Calculations on MoCl5 adsorbed on β-Si3N4(0001) with 6.0 Si-H and 6.0 NH per nm² (1.50 nm² cell) with r2SCAN+rVV10 (remark: includes a rearrangement of the surface; the adsorbed molecule has a nearly broken bond) yield a minimum Cl(molecule)–Si(surface) distance of 2.13 angstrom, a minimum Cl(molecule)–H(surface) distance of 2.16 angstrom, a largest Mo-Cl bond stretch on adsorption of 20 % and a Bader charge of the adsorbate of -1.65 e.